Simulation summary

When BaSrMg2P2H2 (space group P3m1) (2 + 2 superlattice) is calculated with HSE06, the theoretical energy band gap is 2.39 eV. We ran LDA on tetragonal BaCoFeP$_2$ (space group I$\bar{4}$m2) and found that its density of states N(E) averaged over approximately E$_F$ ± 0.4 eV is 0.582 states/eV per atom. We ran revTPSS on monoclinic Br$_2$ILa (space group P2$_1$/m) and found that its harmonic mean of the directional hole effective masses is 0.937 m₀. When tetragonal Ge$_2$NiRuSr (space group I$\bar{4}$m2) is calculated with PBEsol, the volume is 17.9 Å^3/atom.